Calculated properties

Q: What does RPBE give for Ge1 O6 Si2 (C2) (remark: doubtful: it includes the strain energy of another functional's geometry)?
A: The excess enthalpy over a mechanical mixture of P3221 SiO2 and P3221 GeO2 is 12.86 meV/atom.